r²SCAN run on NiGe(010)/Ge(001) contact with Ga dopant atoms on interfacial Ge sites, 1.55×10¹⁴ atoms/cm² (remark: an idealized interface; this method failed its lab check) finished: energy on the substitutional site in the interior of Ge relative to the main interface site = 0.62 eV, ΔE (substituting for Ge in Ge atomic layer 7, with respect to the main interfacial site) = 0.58 eV, E(Ge site, 3rd atomic layer of Ge) − E(main interface site) = 0.44 eV, ΔE vs. main interface site (Ge site, atomic layer 1 of Ge) = 0.18 eV, energy at the Ge site in the second atomic layer of NiGe relative to the main interface site = 0.00 eV, relative energy ΔE at the substitutional Ge site in the third atomic layer of NiGe (main interface site taken as zero) = 0.03 eV
r²SCAN run on NiSi(100)/Si(111) contact with Al dopant atoms on interfacial Si sites, 1.3×10¹⁴ atoms/cm² (remark: the contact is strongly strained; an idealized interface; this method failed its lab check) finished: relative energy ΔE at the substitutional Si site in the third atomic layer of NiSi (main interface site taken as zero) = 0.08 eV, relative energy (Si site in bulk-like NiSi vs. main interface site) = 0.41 eV
r²SCAN run on Sb_Ge or Sb_Si substitutional defect at the CoSi₂(001)/Si₀.₅Ge₀.₅(001) interface, 1.62×10¹⁴ atoms/cm² (remark: a nearly equal site gives another shift; the contact is strongly strained; an idealized interface; this method failed its lab check) finished: impurity energy on the Ge sublattice in the first atomic plane of Si₀.₅Ge₀.₅, referenced to the principal interfacial site = 0.00 eV, impurity energy on the Si sublattice in the first atomic plane of CoSi₂, referenced to the principal interfacial site = 0.00 eV, relative energy (Si site in bulk-like CoSi₂ vs. main interface site) = 0.73 eV
HSE06 run on TiN(001)/In₀.₅Ga₀.₅As(001) heterojunction with P replacing As at the interface, 1.44×10¹⁴ atoms/cm² (remark: an idealized interface; the same calculation in r2SCAN failed its lab check on Si and Ge) finished: relative energy (As site in bulk-like In₀.₅Ga₀.₅As vs. main interface site) = 0.10 eV, relative energy ΔE at the substitutional As site in the third atomic layer of In₀.₅Ga₀.₅As (main interface site taken as zero) = 0.00 eV